When the gas-phase dissociative electron attachment e⁻ + [InH3]2 → InH3⁻ + InH3 is calculated with B2GP-PLYP-D3(BJ)//ωB97X-D3(BJ) (remark: not checked against measurements), the E_th (thermochemical, 0 K) is 0.55 eV.